- AlSbB2O6 in C2/c, (11-1) surface: r2SCAN+rVV10 VBM depth below vacuum 6.03 eV
- SnSr2 in Pnma, (001) surface: r2SCAN+rVV10 VBM depth below vacuum 2.62 eV
- Bi2O2ICl in P4/nmm, (001) surface: r2SCAN+rVV10 VBM depth below vacuum 6.50 eV
- GeS2 in C2/c, (001) surface: r2SCAN+rVV10 VBM depth below vacuum 6.33 eV
- BeSi2S in R3m, (11-20) surface: r2SCAN meta-GGA VBM depth below vacuum 5.14 eV
- ScBiTe3 in C2/c, (11-1) surface: r2SCAN+D4 VBM depth below vacuum 5.43 eV
- Ca6CSb2O in Fm-3m, (110) surface: r2SCAN meta-GGA VBM depth below vacuum 2.22 eV
- MgVN2 in P2/c, (111) surface: r2SCAN meta-GGA VBM depth below vacuum 3.26 eV
- GaIn2LiAs2Se2 in P-4m2, (001) surface: r2SCAN+rVV10 VBM depth below vacuum 4.46 eV
- chalcopyrite GaCuTe2 in I-42d, (110) surface: r2SCAN+rVV10 VBM depth below vacuum 4.88 eV
- ScSbS3 in Pnma, (001) surface: r2SCAN+D4 VBM depth below vacuum 6.05 eV
- Au3AsS3 in P-43m, (100) surface: r2SCAN+rVV10 VBM depth below vacuum 5.96 eV